Computed values

formula, space group, system, method, remark, result
HfZrO4, Pc, "Sc on Hf's site next to W on Hf's site, polar orthorhombic phase, Hf and Zr in alternate (001) planes, charge 0, spin 1/2, about C1 symmetry, nucleus: Zr with 7 O at 2.03 to 2.27 Å, 3.41 Å from the atom with the most spin", DD-PBE0 on HSE06 geometries, not checked against measurements, ⁹¹Zr nuclear quadrupole coupling constant (NQCC) -25.1 MHz
m-ZrO2, -, "manganese incorporated on the zirconium sublattice, charge 0, spin 3/2, about C1 symmetry, nucleus: Zr with 7 O at 2.04 to 2.26 Å, 3.12 Å from the atom with the most spin", DD-PBE0 on HSE06 geometries, not checked against measurements, ⁹¹Zr nuclear quadrupole coupling constant (NQCC) -20.0 MHz
ZrSiO4, I41/amd, "F on O's site next to interstitial H, charge +1, spin 1/2, about C1 symmetry, nucleus: Zr with 7 O at 2.12 to 2.49 Å and 1 F at 2.35 Å, with the most spin", DD-PBE0 on HSE06 geometries, not checked against measurements; this charge is never the stable one, ⁹¹Zr nuclear quadrupole coupling constant (NQCC) 54.3 MHz
monoclinic HfO2, P2_1/c, "oxygen-zirconium pair (O_i–Zr_Hf), charge -1, spin 1/2, about C1 symmetry, nucleus: Zr with 8 O at 2.06 to 2.38 Å, part of the defect, 2.35 Å from the atom with the most spin", r2SCAN on HSE06 geometries, this charge is never the stable one, ⁹¹Zr nuclear quadrupole coupling constant (NQCC) -34.3 MHz; atomic spin population (Voronoi partitioning) -0.005 electrons
wurtzite AlN, -, "zirconium-boron pair (Zr_Al–B_Al), charge -1, spin 1, about Cs symmetry, nucleus: Zr with 5 N at 2.13 to 2.60 Å, part of the defect and with the most spin", HSE06, not checked against measurements; sensitive to the k-mesh, ⁹¹Zr nuclear quadrupole coupling constant (NQCC) 23.6 MHz; quadrupolar asymmetry parameter ηQ 0.78